Simulation summary

PBEsol predicts that Ba2NF (space group R-3m, No. 166) has a formation enthalpy of -1.8 eV atom⁻¹.

PET-OMat-S (machine-learned potential) predicts that Co3Ga(100) (space group I4/mmm, No. 139) (film thickness 7.2 Å) has a γ_surf of 2.0 J m-2.

HSE06+D3(BJ) predicts that a neutral lead-site vacancy (4-fold site) in PbZnS2 (space group P3m1, No. 156) (32 atoms/cell) (remark: doubtful: the moment doesn't fit the electron count, so bands are partly filled on this k-mesh) has a calculated max. energy gap near E_F of 0.937 eV, a calculated energy gap between occupied and unoccupied states of 0.000 eV, a total magnetic moment per cell of 1.5 μB and a maximum local spin moment of 0.131 μB.

PBEsol gives a bismuth-for-tin substitution (site 2 of 3) in Sn3Si8C3 (space group Cm, No. 8) (1 in every 9 substituted) an a-axis lattice constant of 5.954 Å, a lattice parameter b of 3.441 Å, a lattice constant c of 24.71 Å, a mean distance between the dopant and the closest atom of 2.687 Å and a change in average atomic volume of 1.274 %.

HSE06 predicts that a neutral indium-site vacancy (site 4 of 5) in In5Ga2As2Sb5 (space group R3m, No. 160) (42 atoms/cell) has an average DOS within approximately ±0.4 eV of the Fermi level of 0.177 states/eV per atom.

HSE06 predicts that a neutral Ge-on-Ti antisite (site 3 of 3) in Ti3GeO8 (space group P2) (24-atom cell) has a calculated max. energy gap near E_F of 3.808 eV and a calculated energy gap between occupied and unoccupied states of 3.808 eV.

PBEsol predicts that a lithium-for-iron substitution (next to 8 Fe) in Fe11Si5 (space group Pm-3m, No. 221) (1 in every 22 substituted) has a substitutional energy of 0.1 eV.

AM05 gives a neutral Si-on-Sn antisite (next to 1 C) in Sn2Si4C3Ge3 (space group Pm) (24-atom cell, from the pure elements) (remark: doubtful: it includes the strain energy of another functional's geometry) an E_f of -0.8 eV.

BEEF-vdW predicts that TiTa6Nb2 (space group P-3m1, No. 164) has an average DOS within approximately ±0.2 eV of the Fermi level of 1.496 states/eV per atom.

r2SCAN+rVV10 gives TaRuCoZn(110) (space group F-43m, No. 216) (film thickness 4.2 Å) (remark: doubtful) an average DOS within approximately ±0.2 eV of the Fermi level of 0.867 states/eV per atom.

HSE06 predicts that the (100) surface of PtAu3In2 (space group C2/m) (6.3 Å film) has an average DOS within approximately ±0.2 eV of the Fermi level of 0.248 states/eV per atom.

PBEsol predicts that a phosphorus-for-germanium substitution (next to 2 Ge and 2 Sn) in SnGe4C (space group I-4m2, No. 119) (1 in every 20 substituted) has an average DOS within approximately ±0.4 eV of the Fermi level of 0.220 states/eV per atom.

PET-MAD-S 1.6 (machine-learned potential) gives I substituting for Cl in Fr2PtCl6 (space group Fm-3m) (1 in 24) a substitutional energy of 0.7 eV.

BLYP gives a neutral Cu-on-Mo antisite in Ti3Mo2Cu (space group P4/mmm) (24-atom cell) an average DOS within approximately ±0.4 eV of the Fermi level of 1.072 states/eV per atom.

PBEsol predicts that Y4PdCu2Zn(11-20) (space group R-3m, No. 166) (film thickness 12.2 Å) has an average DOS within approximately ±0.2 eV of the Fermi level of 0.784 states/eV per atom.

LDA gives CsHgBrI2(010) (space group P2_1/m, No. 11) (film thickness 10.1 Å) an ionization energy of 6.2 eV.

r2SCAN+SOC gives a lead-for-aluminum substitution in NiCuZnAl (space group P4mm, No. 99) (1 in every 8 substituted) an average DOS within approximately ±0.4 eV of the Fermi level of 0.341 states/eV per atom.

r²SCAN gives Mn2CuAs2O8(001) (space group P-1, No. 2) (film thickness 6.2 Å) an ionization energy of 6.4 eV.

PBEsol+D3(BJ) predicts that an arsenic-for-selenium substitution (site 1 of 3) in ordered GaSe0.375S0.625 (space group P1, No. 1) (1 in every 6 substituted) has a calculated max. energy gap near E_F of 0.929 eV and a calculated energy gap between occupied and unoccupied states of 0.000 eV.

r²SCAN gives a titanium-for-vanadium substitution (site 1 of 3) in V3RuRh4 (space group Amm2, No. 38) (1 in every 12 substituted) (remark: doubtful: the cells may be in different spin or electronic states, so their differences needn't come from the stated change) an average DOS within approximately ±0.4 eV of the Fermi level of 0.817 states/eV per atom and a total magnetic moment per cell of 8.969 μB.

HSE06 predicts that a silver-for-aluminum substitution in manganese aluminum (space group Pm-3m, No. 221) (1 in every 16 substituted) has a substitutional energy of 0.4 eV.

WC gives HfTi2SiO8(100) (space group Imm2, No. 44) (film thickness 9.6 Å) (remark: doubtful: it includes the strain energy of another functional's geometry) a γ_surf of 1.0 J m-2.

PBEsol gives Mg2ZnSi(010) (space group Amm2, No. 38) (film thickness 5.8 Å) a calculated E_g of 0.0 eV.

PBEsol gives BaSrCaRuO6 (space group F-43m, No. 216) (remark: not the ground state) a formation enthalpy of -2.2 eV atom⁻¹.

PBEsol predicts that a neutral scandium-on-copper antisite in ScCuZnAl (space group F-43m, No. 216) (32-atom supercell, elemental reference states) has an E_f of 1.7 eV.

HSE06 predicts that the (100) surface of GaSnBi (space group I4mm) (12.0 Å film) (remark: doubtful: it includes the strain energy of another functional's geometry) has a γ_surf of 0.3 J m-2.

MACE-MPA-0 (machine-learned potential) predicts that Zr3O2 (space group R-3c) has a cell volume per atom of 15 Å³/atom.

OFR2 gives a neutral Sn vacancy (site 1 of 5) in Sn7Ge2Si7 (space group P2) (32-atom cell) (remark: doubtful: a label or description may not fit the structure that was computed) an average DOS within approximately ±0.4 eV of the Fermi level of 0.182 states/eV per atom.

r2SCAN+SOC gives Au substituting for Ag in Ni3AgCu2Sn2 (space group P-4m2) (1 in 4) an average DOS within approximately ±0.4 eV of the Fermi level of 0.499 states/eV per atom.

HSE06 predicts that a bromine-for-germanium substitution in pyrite-type GeN2 (1 in every 8 substituted) (remark: doubtful) has a calculated max. energy gap near E_F of 0.732 eV.

optPBE-vdW predicts that a platinum-for-nickel substitution in Ni3In (space group Pm-3m, No. 221) (1 in every 24 substituted) (remark: doubtful: it includes the strain energy of another functional's geometry) has a substitutional energy of -0.5 eV.

r²SCAN gives Ni4ZnO5(001) (space group Immm, No. 71) (film thickness 21.9 Å) (remark: not the ground state) a maximum local spin moment of 1.702 μB.